Simulation summary

Within DFT (PBEsol), HfAsP (P4/nmm) is found to have a density of states within about 0.4 eV of the Fermi energy of 0.325 states/eV per atom. Within optB86b-vdW, the (110) surface of MgScRhPd (F-43m) (4.5 Å film) (remark: doubtful: it includes the strain energy of another functional's geometry) is found to have a surface formation energy of 1.5 J m⁻². Within DFT (PBEsol), Sb_Ge (site 2 of 2) in Co₂GeSi (R3) (1 in 8) is found to have a ΔE_sub of 1.5 eV. Within DFT (PBEsol), the (100) face of Fe₂ZrSi₂ (I4/mmm) (3.8 Å film) is found to have a surface formation energy of 2.6 J m⁻². Within hybrid DFT (HSE06), Ru substituting for Bi in skippenite (Bi2Se2Te) (R-3m) (1 in 14) (remark: doubtful: it includes the strain energy of another functional's geometry) is found to have a ΔE_sub of 0.9 eV. Within DFT (r2SCAN), Cd₄Zn₆Se₃STe₆ (Cm) is found to have a volume per atom of 28 Å³ per atom. Within hybrid DFT (HSE06), the (010) face of KAuCdS₂ (P2/c) (16.0 Å film) is found to have a surface formation energy of 0.4 J m⁻². The (111) face of SrTl₃ (Pm3̄m) (11.3 Å film) was studied in DFT (r2SCAN) (remark: doubtful: the cells may differ in a second way, such as a distortion that only some of them made, so their differences needn't come from the stated change), where its average nearest-neighbor distance equals 3.418 Å, its film thickness (nucleus to nucleus) equals 8.761 Å and its minimum interatomic distance equals 3.365 Å.